DFT results

Crystal & Symmetry & System & Functional & Remark & Result & experiment \\
\hline
V5Ni & Cmmm & - & vdW-DF3-opt1 & - & N(E) within ~0.2 eV of EF 1.135 states/eV per atom & - \\
VMo2 & I4/mmm & - & BEEF-vdW & - & N(E) within ~0.2 eV of EF 0.557 states/eV per atom; Fermi velocity averaged over the Fermi surface 6.470 10⁵ m/s & - \\
TaTi3 & I4/mmm & same cell size and shape as TaAl3 & PBEsol+SOC & - & N(E) within ~0.2 eV of EF 1.464 states/eV per atom; Fermi velocity averaged over the Fermi surface 2.596 10⁵ m/s & - \\
La2PtCu & Amm2 & - & LAK & - & N(E) within ~0.2 eV of EF 0.888 states/eV per atom; Fermi velocity averaged over the Fermi surface 3.812 10⁵ m/s & - \\
FrPdO2 & Cmcm & - & HISS & - & N(E) within ~0.2 eV of EF 0.467 states/eV per atom & - \\
Ca2Cu3Sn & R-3m & - & vdW-DF3-opt1 & - & N(E) within ~0.2 eV of EF 0.464 states/eV per atom & - \\
La3Al & I4/mmm & - & DFT-HSE06 & - & N(E) within ~0.2 eV of EF 1.101 states/eV per atom; Fermi velocity averaged over the Fermi surface 4.240 10⁵ m/s & - \\
CaCu2AlS4 & I-42m & - & v2-sregTM & doubtful: the average over energy may be far from the value at the Fermi level itself, and can even change the other way & N(E) within ~0.2 eV of EF 0.398 states/eV per atom & - \\
FeRh2In & P4/mmm & under uniaxial strain of -4.5% in the [100] direction, other dimensions fixed & DFT-HSE06 & - & N(E) within ~0.2 eV of EF 0.226 states/eV per atom; spin polarisation near the Fermi level 15.05 %; largest atomic spin magnetic moment 3.716 μB; strain energy Es 31.33 meV/atom; axial stress under uniaxial loading (tensile positive) -15.38 GPa & - \\
SrMg & Pm-3m & - & DFT (LDA) & - & N(E) within ~0.2 eV of EF 0.819 states/eV per atom; Fermi velocity averaged over the Fermi surface 4.640 10⁵ m/s; Drude plasma energy ħω_p averaged over directions 4.249 eV; (ρλ)_avg over directions 17.14 10⁻¹⁶ Ω m² & - \\
L12 MnNi3 & Pm-3m & +1.6% biaxial strain in the (001) plane & DFT-PBEsol & - & N(E) within ~0.2 eV of EF 1.127 states/eV per atom; Fermi velocity averaged over the Fermi surface 2.398 10⁵ m/s; spin polarisation near the Fermi level 12.10 %; largest atomic spin magnetic moment 3.093 μB; strain energy Es 4.222 meV/atom; mean biaxial stress (tension positive) 3.882 GPa & unstrained MnNi3 (Pm-3m): ordered moment = 3.18 μB (powder, for Mn, ordered, W = 0.905, neutron diffraction) \\
Mo2CoB2 & Immm & biaxially strained by +1% in the (001) plane, cell otherwise fixed & HISS & - & N(E) within ~0.2 eV of EF 0.385 states/eV per atom; strain energy Es 5.238 meV/atom; mean biaxial stress (tension positive) 8.368 GPa & - \\
VIr & Pm-3m & - & DFT-r2SCAN & - & N(E) within ~0.2 eV of EF 0.981 states/eV per atom; Fermi velocity averaged over the Fermi surface 3.823 10⁵ m/s; spin polarisation near the Fermi level 82.96 %; largest atomic spin magnetic moment 1.496 μB & - \\
RhPtAl2 & Fm-3m & - & DFT-r2SCAN & - & N(E) within ~0.2 eV of EF 0.606 states/eV per atom; Fermi velocity averaged over the Fermi surface 5.135 10⁵ m/s; Drude plasma energy ħω_p averaged over directions 6.658 eV; (ρλ)_avg over directions 7.713 10⁻¹⁶ Ω m²; energy relative to the I4/mmm phase 28.52 meV/atom & - \\
InGaNSb & Pmn21 & - & PBEsol+D3(BJ) & - & N(E) within ~0.2 eV of EF 0.169 states/eV per atom & - \\
Ti4Ag3Hg & I4/mmm & - & DFT-r2SCAN & - & N(E) within ~0.2 eV of EF 1.183 states/eV per atom & - \\
Ba2N2H & C2/c & - & r2SCAN+SOC & - & N(E) within ~0.2 eV of EF 0.390 states/eV per atom & - \\
V2Os & P-3m1 & on the lattice of Nb2Os & DFT-HSE06 & - & N(E) within ~0.2 eV of EF 0.340 states/eV per atom & - \\
HfVSe2Te2 & P-6m2 & - & DFT-HSE06 & - & N(E) within ~0.2 eV of EF 0.285 states/eV per atom; spin polarisation near the Fermi level 37.62 %; largest atomic spin magnetic moment 1.685 μB & - \\
PtAg5 & P-62m & - & DFT-PBEsol & - & N(E) within ~0.2 eV of EF 0.320 states/eV per atom; GH 40.71 GPa; polycrystalline Young's modulus (Hill) 111.3 GPa; c11 198.6 GPa; c12 120.6 GPa; c13 97.61 GPa & - \\
MgYAg2 & Fm-3m & - & DFT-PBEsol & - & N(E) within ~0.2 eV of EF 0.747 states/eV per atom; Fermi velocity averaged over the Fermi surface 4.979 10⁵ m/s; Drude plasma energy ħω_p averaged over directions 5.328 eV; (ρλ)_avg over directions 10.60 10⁻¹⁶ Ω m² & - \\
body-centered cubic molybdenum & - & uniaxial [110] strain of -1% & DFT-HSE06 & - & N(E) within ~0.2 eV of EF 0.442 states/eV per atom; Fermi velocity averaged over the Fermi surface 9.702 10⁵ m/s & - \\
Ca2AuGa3 & Cm & - & DFT-HSE06 & - & N(E) within ~0.2 eV of EF 0.335 states/eV per atom & - \\
Hf2MnVPt4 & Cmmm & - & DFT-PBEsol & doubtful & N(E) within ~0.2 eV of EF 0.871 states/eV per atom; spin polarisation near the Fermi level -20.53 %; largest atomic spin magnetic moment 3.316 μB & - \\
Y4SiGeS2 & I-4m2 & - & DFT-r2SCAN & doubtful: the average over energy may be far from the value at the Fermi level itself, and can even change the other way & N(E) within ~0.2 eV of EF 0.156 states/eV per atom & - \\
NiCu2 & I4/mmm & uniaxial [110] strain of -1.6% & optPBE-vdW & - & N(E) within ~0.2 eV of EF 0.678 states/eV per atom; Fermi velocity averaged over the Fermi surface 4.433 10⁵ m/s; strain energy Es 0.767 meV/atom; axial stress under uniaxial loading (tensile positive) -1.275 GPa & - \\
HfTiAuCu & P4mm & - & DFT-r2SCAN & - & N(E) within ~0.2 eV of EF 0.521 states/eV per atom; Fermi velocity averaged over the Fermi surface 4.179 10⁵ m/s; Drude plasma energy ħω_p averaged over directions 4.247 eV; Drude plasma frequency for light polarized in the basal plane 4.585 eV; Drude ħω_p (c-axis component) 3.473 eV; (ρλ)_avg over directions 13.12 10⁻¹⁶ Ω m² & - \\
Cd5Ag & P-6m2 & - & vdW-DF-cx & doubtful & N(E) within ~0.2 eV of EF 0.229 states/eV per atom & - \\
Fe3CoPt2 & P4/mmm & - & rVV10 & - & N(E) within ~0.2 eV of EF 0.909 states/eV per atom; spin polarisation near the Fermi level -57.47 %; largest atomic spin magnetic moment 2.828 μB & - \\
Y2InSn & Amm2 & - & DFT-PBEsol & - & N(E) within ~0.2 eV of EF 0.723 states/eV per atom; Fermi velocity averaged over the Fermi surface 3.579 10⁵ m/s; GH 37.80 GPa; polycrystalline Young's modulus (Hill) 95.73 GPa; Drude plasma energy ħω_p averaged over directions 3.258 eV; (ρλ)_avg over directions 18.43 10⁻¹⁶ Ω m² & - \\
Mg2La2Ag3AuAl2 & C2 & - & BLYP & - & N(E) within ~0.2 eV of EF 0.781 states/eV per atom & - \\
HfSn2Te6 & R-3 & at a pressure of 2 GPa & r2SCAN+D3(BJ)-ATM & - & N(E) within ~0.2 eV of EF 0.587 states/eV per atom & - \\